First-principles data

ZrAgAl [No. 189] / OFR2 / formation energy from the elements -0.3 eV/atom
Cs2PF6 [Fm-3m] / r2SCAN+rVV10 (remark: doubtful: it includes the strain energy of another functional's geometry) / formation energy from the elements -2.7 eV/atom